AgFe2Br6Cl2 (P-1) | r2SCAN+U+rVV10 | electrons per atom (filled shells, Cl 3p) 5.5 | band centre from the valence band top (filled shells, Cl 3p) -1.63 eV
tetragonal Y<sub>2</sub>NiPt<sub>3</sub>Si<sub>4</sub> (P-4m2) | r²SCAN | reflectance (450 nm) 41 % | reflectance (550 nm) 43 % | reflectance (633 nm) 49 % | reflectance (650 nm) 49 %